Formula & Symmetry & Functional & Calculated widest gap near the Fermi level [eV] & Calculated gap between filled and empty levels [eV] \\
\hline
MgTl2Cl4 & C2/m & PBEsol & 3.153 & 3.153 \\